Calculated properties

| compound | space group | case | functional | ionization potential [eV] |
|---|---|---|---|---|
| CdAlSiAs<sub>3</sub> | Cc, no. 9 | (010) surface plane | r2SCAN | 5.47 |
| CsNbB<sub>2</sub>O<sub>6</sub> | Pmn2<sub>1</sub>, no. 31 | (010) surface plane | r2SCAN | 6.22 |
| LiAgBi<sub>2</sub>O<sub>4</sub> | Iba2, no. 45 | (100) surface plane | r2SCAN+rVV10 | 3.88 |
| Cs<sub>4</sub>VSe<sub>4</sub> | P-42<sub>1</sub>c, no. 114 | (101) surface plane | r2SCAN | 2.08 |